First-principles data

With r2SCAN, we obtain for V_C near the interface of SiO₂ on the 4H polytype of SiC, (112̄0) face (4-fold Si-coordinated site in 4H-SiC, 6.9 Å away from interface 1) (remark: one site in one model; shallow levels aren't counted) a q(EF = E_VBM), 4H-SiC of 2 e and a thermodynamically stable charge state with the Fermi level at the 4H-SiC CBM of -2 e.